[HSE06 (relaxed in HSE06)] H interstitial in amorphous In-Mg-O (In:Mg = 5:1), N = 145 atoms, sample 2, EF − E_CBM = 0, with respect to ½H2 (remark: a learned potential made the glass; not checked against measurements): formation energy of the energetically most favourable site, charge +1 = -1.51 eV, formation energy E_f at the most favorable site for charge -1, with the -1 state restricted to the hydride = 0.90 eV
[HSE06 hybrid DFT] H interstitial in amorphous In-W-O (In:W = 5:1), N = 165 atoms, sample 2, EF − E_CBM = 0, with respect to ½H2 (remark: a learned potential made the glass; not checked against measurements; includes a lasting rearrangement of the glass): minimum formation energy across sites in the -1 charge state (O–H configuration with two electrons trapped nearby) = -0.36 eV
[r2SCAN meta-GGA] a-In-Ga-Mg-O (In:Ga:Mg = 1:1:1) containing an H_i defect, N = 154 atoms, sample 1, EF − E_CBM = 0, with respect to ½H2 (remark: a learned potential made the glass; not checked against measurements; includes a lasting rearrangement of the glass): minimum formation energy across sites in the -1 charge state (O–H configuration with two electrons trapped nearby) = -0.60 eV
[r2SCAN meta-GGA] H interstitial in amorphous In-Sn-O (In:Sn = 5:1), N = 155 atoms, sample 4, EF − E_CBM = 0, with respect to ½H2 (remark: a learned potential made the glass; not checked against measurements; the trap may ionise in a larger cell; includes a lasting rearrangement of the glass): minimum formation energy across sites in the -1 charge state (O–H configuration with two electrons trapped nearby) = -0.02 eV
[r2SCAN meta-GGA] H interstitial in amorphous Sn-Zn-O (Sn:Zn = 1:1), N = 155 atoms, sample 1, EF − E_CBM = 0, with respect to ½H2 (remark: a learned potential made the glass; not checked against measurements; includes a lasting rearrangement of the glass): minimum formation energy across sites in the -1 charge state (O–H configuration with two electrons trapped nearby) = -0.27 eV
[HISS] a-In-Ga-Zn-O (In:Ga:Zn = 3:2:1) containing an H_i defect, N = 174 atoms, sample 8, EF − E_CBM = 0, with respect to ½H2 (remark: a learned potential made the glass; not checked against measurements; includes a lasting rearrangement of the glass): minimum formation energy across sites in the -1 charge state (O–H configuration with two electrons trapped nearby) = -0.35 eV
[DD-PBE0] H interstitial in amorphous In-Si-O (In:Si = 14:1), N = 152 atoms, sample 3, EF − E_CBM = 0, with respect to ½H2 (remark: a learned potential made the glass; not checked against measurements): formation energy of the energetically most favourable site, charge +1 = -1.28 eV, formation energy E_f at the most favorable site for charge -1, with the -1 state restricted to the hydride = 0.31 eV
[DD-PBE0] H interstitial in amorphous Ga-Zn-O (Ga:Zn = 1:5), N = 150 atoms, sample 2, EF − E_CBM = 0, with respect to ½H2 (remark: a learned potential made the glass; not checked against measurements): formation energy of the energetically most favourable site, charge +1 = -0.81 eV